[HSE06 hybrid DFT] Al2Ga2O8Si (#12) (remark: doubtful: it includes the strain energy of another functional's geometry): enthalpy of mixing ΔH_mix from the C2/m end members Al4SiO8 and Ga4SiO8 = -10.11 meV atom⁻¹